DFT results

r²SCAN gives Zn5PtSc6 (Cmmm, no. 65) a plasma frequency of 3.40 eV, an rms Fermi velocity ⟨v_F²⟩^(1/2) of 3.57 ×10⁵ m/s, a resistivity–mean free path product (ρλ) of 16.1 ×10⁻¹⁶ Ω m², a minimum plasma energy ħω_p of 2.57 eV, a maximum plasma energy ħω_p of 4.05 eV and an electrical resistivity times electron mean free path (ρ·λ) for transport along the best axis of 11.6 ×10⁻¹⁶ Ω m².

r²SCAN+U gives Cs2UBr6 (dicesium uranium hexabromide) (Fm-3m, no. 225) a 11 component of the elastic stiffness tensor in Voigt notation of 15.6 GPa, a 12 component of the elastic stiffness tensor in Voigt notation of 8.3 GPa and a 44 component of the elastic stiffness tensor in Voigt notation of 6.8 GPa.

r²SCAN+rVV10 gives C24H16N2 (Cm, no. 8) an average volume of carbon atoms by Bader partitioning of 10.2 Å^3, an average volume of hydrogen atoms by Bader partitioning of 6.5 Å^3 and an average volume of nitrogen atoms by Bader partitioning of 15.8 Å^3.

r²SCAN+rVV10 predicts that NpBa2K3S6 (C2/m, no. 12) has an average volume of potassium atoms by Bader partitioning of 22.3 Å^3, an average volume of barium atoms by Bader partitioning of 27.5 Å^3, an average volume of neptunium atoms by Bader partitioning of 18.5 Å^3 and an average volume of sulfur atoms by Bader partitioning of 36.3 Å^3.

r²SCAN gives ZrPtAu (Cmcm) a compression modulus of 181 GPa.

r²SCAN predicts that VSb2 (vanadium diantimonide) (I4/mcm, no. 140) has a shear elastic modulus of 35.4 GPa, a Young's modulus of elasticity of 91.3 GPa, a Poisson's ratio of 0.29, a density ρ of 7.62 g/cc, a bulk modulus of 70.0 GPa and a universal anisotropy factor AU of 1.8.

r²SCAN gives PdAg6F8 (P-31m, no. 162) a shortest Pd–F bond length of 2.18 angstrom and a shortest Ag–F bond length of 2.46 angstrom.

r²SCAN gives BaTeF6 (Fdd2, no. 43) a number of electrons in occupied 5p states per Ba atom of 6.0, a DOS-weighted average of E − E_VBM over occupied Ba 5p states of -8.82 eV, a number of electrons in occupied 5s states per Te atom of 1.6, a DOS-weighted average of E − E_VBM over occupied Te 5s states of -7.38 eV, a number of electrons in occupied 5p states per Te atom of 1.5 and a DOS-weighted average of E − E_VBM over occupied Te 5p states of -4.47 eV.

r²SCAN predicts that Hg2NaO2I (P6222, no. 180) has an ab-plane hole mass of 0.89 m0 and a hole mass parallel to the c-axis of 29 m0.

r²SCAN predicts that IrNi (P4/mmm, no. 123) has an interband part of Im ε(ω) at a photon energy of 3 eV of 15 and an interband part of Im ε(ω) at a photon energy of 5 eV of 5.0.

r²SCAN predicts that AgCu3 (C2/m, no. 12) has a shortest Cu–Cu distance of 2.48 angstrom and a shortest Cu–Ag bond length of 2.61 angstrom.

r²SCAN gives Ga9Hf2Mg (P4/mmm, no. 123) a computed bandgap of 0.00 eV.